Calculations on bcc Cs (uniaxial strain ∥ [001]: -2.4%) with optB88-vdW yield a DOS near EF (about ±0.2 eV) of 1.306 states/eV per atom and a mean Fermi speed of 5.448 10⁵ m/s.